formula	case	theory	remark	homogeneous-switching coercive field from the path's steepest slope, forward [MV/cm]	backward intrinsic coercive field (maximum-slope estimate from the switching path) [MV/cm]
wurtzite AlN co-doped with B (8.33% of cation sites) and Y (8.33% of cation sites)	zero stress, single Al40B4Y4N48 SQS, homogeneous polarization switching via the nonpolar h-BN-like phase	PBEsol	the same calculation in r2SCAN+rVV10 missed its lab check; real films switch at far lower fields	26.0	29.0
Y-doped wurtzite AlN with Y on 33.3% of cation sites	ε = -1% (biaxial), (0001) film, Al32Y16N48 SQS supercell, collective wurtzite-to-wurtzite inversion via the layered-hexagonal geometry	PBEsol	the same calculation in r2SCAN+rVV10 missed its lab check; real films switch at far lower fields	31.0	31.3
wurtzite AlN with Mg on 16.7% of the cation sites and Ti on 16.7% of the cation sites	(0001) film at -1% biaxial strain, one quasi-random Al32Mg8Ti8N48 cell, uniform polarization reversal through the layered hexagonal structure	LDA	the same calculation in r2SCAN+rVV10 missed its lab check; real films switch at far lower fields	27.4	26.8
polar Pca2₁ HfO2 containing Gd on 6.25% of cation sites together with compensating O-site vacancies on 1.56% of O sites	(111) film, +1% biaxial strain, Hf30Gd2O63 SQS cell, homogeneous polarization switching with polar and spacer layers interchanged	r²SCAN+rVV10	this method missed its lab check; another path to the same state is lower; real films switch at far lower fields	15.5	13.4
Hf0.5Zr0.5O2 (polar orthorhombic, No. 29) doped with Al and Mo on 12.5% and 6.25% of the cation sites respectively	unstressed, one Hf13Zr13Al4Mo2O64 SQS, uniform polarization inversion, SA-type oxygen displacement across the cation planes, Pbcm structure on the path	LDA	the same calculation in r2SCAN+rVV10 missed its lab check; real films switch at far lower fields	16.0	15.6
polar Pca2₁ Hf0.75Zr0.25O2 containing Ga on 12.5% of cation sites together with compensating O-site vacancies on 3.12% of O sites	unstressed, one Hf21Zr7Ga4O62 SQS, uniform polarization inversion, SA-type oxygen displacement across the cation planes, Pbcm structure on the path	r2SCAN	the same calculation in r2SCAN+rVV10 missed its lab check; includes an atom's hop to another site; real films switch at far lower fields	18.7	14.8
La,H-codoped polar orthorhombic HfO2 (Pca2₁) with La on 6.25% of cation sites and H on 3.12% of anion sites	unstressed, one Hf30La2O62H2 SQS, uniform polarization inversion, SA-type oxygen displacement across the cation planes, Pbcm structure on the path	r²SCAN+rVV10	this method missed its lab check; real films switch at far lower fields	17.4	17.4
wurtzite GaN with In on 16.7% of the cation sites	(0001) film at 0% biaxial strain, one quasi-random Ga40In8N48 cell, uniform polarization reversal through the layered hexagonal structure	LDA	the same calculation in r2SCAN+rVV10 missed its lab check; real films switch at far lower fields	44.9	44.8